Computed values

vdW-DF2 gives a (11-20) slab of AgBaBi (space group P-6m2) (12.2 Å thick) (remark: doubtful: it includes the strain energy of another functional's geometry) a surface energy of 0.54 J/m².

r²SCAN gives a (100) slab of CoCu3Ti4 (space group I4mm) (8.6 Å thick) a mean distance to the nearest neighbour of 2.437 Å, a distance between the film's outermost nuclei of 6.507 Å and a shortest distance between two atoms of 2.190 Å.

BEEF-vdW gives a (001) slab of Co4P2Zr (space group P42/mnm) (8.7 Å thick) a density of states within about 0.2 eV of the Fermi level of 1.083 states/eV per atom, a spin polarisation near the Fermi level of -35.05 % and a largest spin moment on one atom of 1.093 μB.

HSE predicts that a neutral Ti-on-Sb antisite in Ga3Hf3Sb3Ti7 (space group P-62m) (32-site supercell, all Δμ = 0 relative to the elemental phases) (remark: doubtful: it includes the strain energy of another functional's geometry) has a formation energy of 2.25 eV.

HISS predicts that a (11-20) slab of CoFe2Ni (space group R3m) (6.2 Å thick) has a net magnetic moment of 2.28 μB per atom.

HSE predicts that a neutral Zn vacancy (next to 4 S) in HgS3Te2Zn4 (space group Cm) (30-site supercell, all Δμ = 0 relative to the elemental phases) (remark: doubtful: it includes the strain energy of another functional's geometry) has a formation energy of 3.94 eV.

HSE gives P-site Se (site 1 of 3) in P3W2 (space group C2/m) (substitution level 1/18) a substitution energy of 0.43 eV.

Measurements on ZrAl3 (phase not stated) find a work function of 3.31 eV (1400 K, approximate). HSE predicts that the (111) surface of L12 ZrAl3 (space group Pm-3m) (11.8 Å film) has a work function of 4.43 eV.

GGA-PBEsol predicts that the (010) surface of LiLa2ReO6 (space group P21/c) (5.7 Å film) has an ionization potential of 4.94 eV.

r²SCAN gives a neutral Se-on-Ag antisite (site 1 of 2) in Ag3Se2TaTe2 (space group Cmm2) (32-atom supercell) a net spin moment of the cell of 1 μB and a largest spin moment on one atom of 0.207 μB.

r²SCAN predicts that a neutral In vacancy in InSr2 (space group I4/mmm) (27-atom supercell, In-rich conditions) has a formation energy of 1.50 eV.

HISS predicts that a (11-20) slab of Al2As5B2In (space group R3m) (3.8 Å thick) has an ionization potential of 6.13 eV.

DFT-LDA gives Hg3InMg3Tl2Y3 (space group Imm2) (remark: doubtful: it includes the strain energy of another functional's geometry) an energy of mixing from MgYHgTl and MgYHgIn in the F-43m structure of -0.101 meV/atom.

HSE predicts that a (001) slab of Ge2Si3 (space group C2/c) (9.3 Å slab, dangling bonds saturated with H) has a calculated smallest direct gap of 2.520 eV and a surface energy relative to the bulk and H2 molecules of 0.259 J/m².

TASK gives a (101) slab of I4SeTl2 (space group I4/mmm) (11.7 Å thick) an ionization potential of 5.54 eV.

HSE gives a (11-20) slab of AsK2Pb2Sb (space group P3m1) (8.8 Å thick) an ionization potential of 2.92 eV.

PET-OMAD-S (machine-learned potential) gives Cs2VOF5 (space group I4mm) an elastic constant C44 of 6.28 GPa, a Poisson's ratio (Hill average) of 0.334, a longitudinal speed of sound in a polycrystal of 2.481 km/s, a transverse speed of sound in a polycrystal of 1.239 km/s and an elastic Debye temperature of 153.3 K.

HSE gives a neutral Si vacancy (site 3 of 3) in GePt4Si3Ti4 (space group R3m) (36-site supercell, all Δμ = 0 relative to the elemental phases) (remark: doubtful: it includes the strain energy of another functional's geometry) a formation energy of 4.69 eV.

MACE-MPA-0 (machine-learned potential) predicts that Ag3Al2B2NaS8 (space group C2) has a volume of 19.3 Å³ per atom.

DFT-LDA gives RuCoNi (space group C2/m) a net magnetic moment of 0.46 μB per atom.

PET-OMat-S (machine-learned potential) predicts that La4Ni2PdPt (space group Pmm2) has a formation energy of -0.65 eV per atom.

r²SCAN gives Ru substituting for Ir (site 1 of 3) in Ir3PtGe4 (space group Pm) (1 in 12) a lattice constant a of 5.588 Å, a lattice constant b of 3.566 Å, a lattice constant c of 6.314 Å, a mean distance from the doped site to its 10 nearest neighbours of 2.698 Å and a change in volume per atom of -0.245 %.

HSE predicts that a neutral Te vacancy (site 2 of 4) in Cd6HgS3Te4 (space group R3m) (42-atom supercell) has a calculated widest gap near the Fermi level of 0.710 eV and a calculated gap between filled and empty levels of 0.710 eV.

GGA-PBEsol gives a (010) slab of cobaltite (AsCoS) (5.5 Å thick) an ionization potential of 4.69 eV.

PET-OMat-S (machine-learned potential) predicts that a (10-10) slab of InMg5 (space group R32) (7.9 Å thick) has a surface energy of 0.64 J/m².

HSE12 predicts that Cs3Mg4P4Rb (space group I4mm) has a calculated band gap of 2.46 eV.

AM05 predicts that the (110) surface of YRhSb (space group F-43m) (4.6 Å film) has a density of states within about 0.2 eV of the Fermi level of 0.820 states/eV per atom.

PBEsol+D3(BJ) predicts that CdHg3S2Se2 (space group Cmm2) has a calculated band gap of 0.00 eV.

SevenNet-l3i5 (machine-learned potential) gives B2La4N5 (space group C2/m) a volume of 15.0 Å³ per atom.

HISS gives a (100) slab of Al4Ni3Pt (space group I4/mmm) (6.2 Å thick) a work function of 4.95 eV.

HSE predicts that O-site S in F3Nb2O2 (space group C2/c) (substitution level 1/8) has a substitution energy of 3.43 eV.

HSE gives a neutral Mo-on-Se antisite (site 3 of 4) in a sheet of Mo3Se4Te4W (72-atom supercell) (remark: doubtful) a calculated widest gap near the Fermi level of 1.169 eV and a calculated gap between filled and empty levels of 1.169 eV.